{"compound": "cubic BZO", "space_group": "Pm-3m", "system": "(100)-oriented surface, ZrO2-terminated, with BaO beneath, from the bulk band edges", "method": "r2SCAN", "E_vac − E_CBM [eV]": 1.91}
{"compound": "Nb2Mg3O8", "space_group": "Cmce", "system": "(110)-oriented surface, O-terminated, with a half layer of O and MgNbO beneath, from the bulk band edges", "method": "r2SCAN", "E_vac − E_CBM [eV]": 3.41}
{"compound": "PbTl2GeS4", "space_group": "P2_1/c", "system": "(30-2)-oriented surface, TlPbGeS3-terminated, with TlS beneath, from the bulk band edges", "method": "r²SCAN+rVV10", "E_vac − E_CBM [eV]": 3.50}
{"compound": "LaCuMgSe3", "space_group": "P21/m", "system": "(100) surface, ending in Se over Mg, from the bulk band edges", "method": "r2SCAN", "E_vac − E_CBM [eV]": 4.43}
{"compound": "TeSO5", "space_group": "P-1", "system": "(001)-oriented surface, terminated by O (out of SO), with O, O, S (out of SO) and O beneath, from the bulk band edges", "method": "r²SCAN+rVV10", "E_vac − E_CBM [eV]": 4.98}
{"compound": "La15GdO24", "space_group": "C2", "system": "(110) surface, ending in La3O4 over LaO2, from the bulk band edges", "method": "r2SCAN", "E_vac − E_CBM [eV]": 0.52}
{"compound": "double perovskite BiNaCs2F6", "system": "(100)-oriented surface, NaBiF4-terminated, with Cs2F2 beneath, from the bulk band edges", "method": "HSE06", "E_vac − E_CBM [eV]": 0.02}
{"compound": "PdCs2I2Br4", "space_group": "I4/mmm", "system": "(101)-oriented surface, terminated by a half layer of I, with I beneath, from the bulk band edges", "method": "r²SCAN+rVV10", "E_vac − E_CBM [eV]": 5.36}